| Crystal | System | Functional | Remark | Initial-state O 1s binding-energy shift (relative to its element's mean in the defect-free film) [eV] | Initial-state O 1s binding-energy shift (relative to the same atom without the defect) [eV] |
|---|---|---|---|---|---|
| a-InGaZnO4 obtained at a quenching rate of 270 K ps⁻¹ | O atom (bonded to 3 In and 1 Ga; 2.74 Å from the defect) at an O vacancy holding one H (charge -1; as H on metal; the missing O was bonded to 2 In and 2 Zn; nearest metals Zn at 1.9 Å, In at 2.0 Å, In at 2.5 Å, Zn at 2.8 Å and In at 3.5 Å) | DFT-r2SCAN | not checked against measurements; a learned potential made the glass; metals trap two of the electrons, and in HSE06 such forms are almost never as stable as charge +1; includes a lasting rearrangement of the glass; without the cell's charged background, about 0.2 eV higher per unit of positive charge; with the core hole its sign may differ | 0.80 | -0.19 |